{"compound": "Cu2CdSnTe3S", "space_group": "Cm", "system": "(110) surface, ending in half a plane of Cd over Te, from the bulk band edges", "method": "r²SCAN+rVV10", "electron affinity [eV]": 4.61}